Computed values

ZnTiTeO6 in P-31c, electrons / r2SCAN + spin-orbit coupling / absolute Seebeck coefficient S(T = 600 K) at doping level N = 1e+18 cm⁻³: -650 uV/K / absolute Seebeck coefficient S(T = 600 K) at doping level N = 1e+19 cm⁻³: -452 uV/K / absolute Seebeck coefficient S(T = 600 K) at doping level N = 1e+20 cm⁻³: -261 uV/K / absolute Seebeck coefficient S(T = 600 K) at doping level N = 1e+21 cm⁻³: -102 uV/K
bismuth indium gallium sulfide (BiIn2GaS6) in P2_1/m / r2SCAN+rVV10 / specific isochoric heat capacity cv at T = 298 K: 0.326 kJ/(kg K)
BaYAgSe3 in Cmcm / r2SCAN+rVV10 and r2SCAN / conduction-band Fröhlich electron–phonon coupling constant: 1.77 / electron polaron binding energy: 41 meV / polaron-renormalized electron effective mass: 0.95 m_e / dimensionless Fröhlich hole–phonon coupling constant: 1.57 / binding energy E_pol of a hole polaron: 37 meV / m* (hole polaron): 0.68 m_e
CuGaI3Br in P1, at 300 K / r2SCAN+rVV10 / grain-interior phonon thermal conductivity parallel to a at 100 nm grain size: 0.57 W m-1 K-1 / single-grain lattice thermal conductivity κl (b axis, 100 nm grain): 0.50 W m-1 K-1 / lattice thermal conductivity along the c axis within a single 100 nm grain: 0.80 W m-1 K-1
Ba3Bi2(PO4)4 in C2/c / DFT (r2SCAN) / phonon cutoff frequency: 1183 1/cm / highest longitudinal-optic mode frequency at the Brillouin zone centre: 1183 1/cm / first moment of the normalized phonon density of states: 424 1/cm / Debye temperature from the first moment of the phonon density of states: 814 K / largest phonon band gap: 249 1/cm / zero-point vibrational energy (ZPVE): 78.9 meV/atom
RbVO2(IO3)2 in P-1, electrons as charge carriers / r2SCAN + spin-orbit coupling (remark: The electrons are so heavy that they may hop rather than move in bands, which the calculation assumes) / absolute Seebeck coefficient S(T = 900 K) at doping level N = 1e+18 cm⁻³: -777 uV/K / absolute Seebeck coefficient S(T = 900 K) at doping level N = 1e+19 cm⁻³: -578 uV/K / absolute Seebeck coefficient S(T = 900 K) at doping level N = 1e+20 cm⁻³: -380 uV/K / absolute Seebeck coefficient S(T = 900 K) at doping level N = 1e+21 cm⁻³: -178 uV/K
scandium telluride (ScTe) in P6_3/mmc / DFT (r2SCAN) / mean CLTE (1000 K): 15.3 10⁻⁶/K
ordered Mg0.5Cd0.5Te in Amm2 / r2SCAN and r2SCAN+rVV10 (remark: signs depend on the cell's orientation) / r42: 3.53 pm/V / r51: -2.96 pm/V / r23: 2.67 pm/V / r13: -2.15 pm/V / r33: 0.52 pm/V
SrTiO3 in P21/m, electrons / r2SCAN + spin-orbit coupling (remark: The electrons are so heavy that they may hop rather than move in bands, which the calculation assumes) / peak thermoelectric power factor per relaxation time at 300 K: 7.2 ×10¹⁰ W/(m K² s) / peak thermoelectric power factor per relaxation time at 600 K: 9.0 ×10¹⁰ W/(m K² s) / peak thermoelectric power factor per relaxation time at 900 K: 9.1 ×10¹⁰ W/(m K² s)
strontium bismuth arsenide (Sr3BiAs) in Pmmn, positive charge carriers (holes) / r2SCAN + spin-orbit coupling (remark: The undoped crystal's own electrons and holes change the coefficient by 10 μV/K or more up to 10¹⁹ per cm³ at 900 K, and the second set's often at heavier doping and lower temperature too. Those values hang on the gap, and on giving electrons and holes the same relaxation time. r2SCAN usually makes a gap too narrow. HSE06 gives these bands a gap of 0.89 eV) / absolute Seebeck coefficient S(T = 900 K) at doping level N = 1e+18 cm⁻³: 163 uV/K / absolute Seebeck coefficient S(T = 900 K) at doping level N = 1e+19 cm⁻³: 427 uV/K / absolute Seebeck coefficient S(T = 900 K) at doping level N = 1e+20 cm⁻³: 252 uV/K / absolute Seebeck coefficient S(T = 900 K) at doping level N = 1e+21 cm⁻³: 115 uV/K
thallium copper hafnium selenide (TlCuHfSe3) in Cmcm, positive charge carriers (holes) / r2SCAN + spin-orbit coupling (remark: The undoped crystal's own electrons and holes change the coefficient by 10 μV/K or more up to 10¹⁸ per cm³ at 600 K and up to 10¹⁹ at 900 K, and the second set's often at heavier doping and lower temperature too. Those values hang on the gap, and on giving electrons and holes the same relaxation time. r2SCAN usually makes a gap too narrow. HSE06 gives these bands a gap of 1.19 eV) / absolute Seebeck coefficient S(T = 300 K) at doping level N = 1e+18 cm⁻³: 503 uV/K / absolute Seebeck coefficient S(T = 300 K) at doping level N = 1e+19 cm⁻³: 306 uV/K / absolute Seebeck coefficient S(T = 300 K) at doping level N = 1e+20 cm⁻³: 120 uV/K / absolute Seebeck coefficient S(T = 300 K) at doping level N = 1e+21 cm⁻³: 22 uV/K
tetragonal Ta5Si3 / DFT (r2SCAN) / Ta RMS displacement per axis at 0 K: 0.027 angstrom / Si RMS displacement per axis at 0 K: 0.045 angstrom